Simulation summary

| Compound | System | Functional | Shortest nonbonded distance from adsorbate N to surface Cl [Å] |
|---|---|---|---|
| SiH3(NMe2) adsorbed on Si(111), with one Cl on each top Si atom | adsorbed as the whole molecule, 0.87 per square nanometre | r2SCAN+rVV10 | 3.02 |